Simulation summary

Calculations on the (111) facet of CeB₆ (cerium boride) (Pm3̄m) (t_film = 7.1 Å) with DFT (LDA) (remark: doubtful) yield a density of states within about 0.2 eV of the Fermi level of 0.729 states/eV per atom and a spin polarisation near the Fermi level of 52.75 %. With PET-OMAD-S (machine-learned potential), we obtain for Nb₅VAs₂ (niobium vanadium arsenide) (P4̄m2) a volume of 16.0 Å³ per atom. With PET-OMat-S (machine-learned potential), we obtain for MnNiTe₂ (manganese nickel telluride) (R3̄m) a volume of 20.8 Å³ per atom. With DFT-PBE, we obtain for a Ga dopant on a Si site (Ga_Si) (site 1 of 4) in SnSi₂C₃ (Cm) (1 out of 8) a lattice constant a of 17.15 Å, a lattice constant b of 3.269 Å, a lattice constant c of 5.677 Å, a mean distance from the doped site to its 4 nearest neighbours of 2.064 Å and a change in volume per atom of 1.419 %. With DFT-PBEsol, we obtain for Ga₂Al₃P₄As (R3m) an energy of formation of -0.48 eV per atom. Calculations on an Y dopant on a Lu site (Y_Lu) in cubic LuH₂ (1 out of 8) with r2SCAN+SOC yield a density of states within about 0.4 eV of the Fermi level of 0.186 states/eV per atom. Calculations on Mo₄S₆SeTe (P3m1) with PBE+D3(BJ) yield a lattice constant a of 3.205 Å and a lattice constant c of 24.69 Å. With DFT-PBE, we obtain for the (110) surface of zinc-blende InSb (F-43m) (7.0 Å film) a mean distance to the nearest neighbour of 2.869 Å, a distance between the film's outermost nuclei of 5.235 Å and a shortest distance between two atoms of 2.856 Å. With HSE06@PBE, we obtain for a free-standing 2D crystal of WMoSe₂Te₂ (Cm) (number of layers: 2) an ionization potential of 4.97 eV. Calculations on a free-standing 2D crystal of SnSiS₂TeSe with DFT-HSE06 yield a calculated band gap of 0.00 eV. With MACE-MPA-0 (machine-learned potential), we obtain for Sn₂GeSiO₈ (Imm2) a shear modulus (Hill average) of 94.00 GPa and a Young's modulus (Hill average) of 242.3 GPa. With AM05, we obtain for neutral antisite Zr on the Si sublattice (Zr_Si) (next to 2 Hf, 5 Si, 2 Ti and 1 Zr) in HfZrTi₂Si₈ (hafnium zirconium titanium silicide) (C222) (calculated in a cell of 36 atoms) a density of states within about 0.4 eV of the Fermi level of 0.402 states/eV per atom. Calculations on MgCdSe₂ (magnesium cadmium selenide) (P3m1) with DFT-PBE yield an energy of formation of -0.94 eV per atom. With DFT-PBE, we obtain for the (110) facet of CoMn intermetallic (Pm3̄m) (t_film = 9.9 Å) a work function of 4.74 eV. Calculations on HfZrSe2Te2 (Pm) with rev-vdW-DF2 yield a density of states within about 0.2 eV of the Fermi level of 0.221 states/eV per atom. Calculations on the neutral H interstitial (Hᵢ) in O3-LiCoO₂ (+2% biaxial (0001) strain, 28-atom supercell, elemental reference states) with DFT-PBE yield a defect formation energy of 1.31 eV. Calculations on the (110) facet of HfTi₂N₃ (hafnium titanium nitride) (I4/mmm) (t_film = 4.4 Å) with PET-OMat-S (machine-learned potential) yield a surface energy of 1.19 J/m². With DFT-r2SCAN, we obtain for a substitutional N dopant (N_C) in a sheet of C (1 out of 32) a work function of 3.49 eV. Calculations on the TiPtSiGe (100) surface (Pmn2₁) (t_film = 3.6 Å) with DFT-PBEsol yield an electron affinity of 4.10 eV. Calculations on neutral antisite Cd on the Hg sublattice (Cd_Hg) in Cd₃HgTe₄ (cadmium mercury telluride) (Pm) (supercell size: 32 atoms, reference: pure elements) with DFT-PBEsol yield a defect formation energy of -0.50 eV. Calculations on the (110) facet of BaCa intermetallic (Pm3̄m) (t_film = 19.6 Å) with DFT-PBEsol yield a work function of 2.48 eV. With DFT-PBE, we obtain for the (112̄0) facet of GaAl₃O₆ (gallium aluminum oxide) (R3̄) (t_film = 9.7 Å) an ionization potential of 7.38 eV. With DFT-PBEsol, we obtain for YCu₂Er intermetallic (Fm3̄m) a density of states within about 0.2 eV of the Fermi level of 1.592 states/eV per atom, a mean Fermi velocity of 1.840 10⁵ m/s, a spin polarisation near the Fermi level of -61.51 % and a largest spin moment on one atom of 2.529 μB. With rVV10, we obtain for Ge₃N₄ (I4̄3d) a calculated widest gap near the Fermi level of 1.776 eV and a calculated gap between filled and empty levels of 1.776 eV.